rev-vdW-DF2 gives Hacac on Rh(100) (Hacac: acetylacetone (enol)) a shortest bond from adsorbate C to surface Rh of 2.10 Å, a shortest bond from adsorbate O to surface Rh of 2.09 Å, a longest C-C bond length within the adsorbate of 1.51 Å and a longest C-O bond length within the adsorbate of 1.41 Å.